Calculated properties

In experiments on unstrained ZnSe (zincblende, F-43m), the static permittivity is 9.2. LDA+U predicts that zinc-blende ZnSe (+1.5% uniaxial strain along [110]) has an εs of 9.5.
r²SCAN gives Rb3TeO3F3 in R3 an εs of 7.0.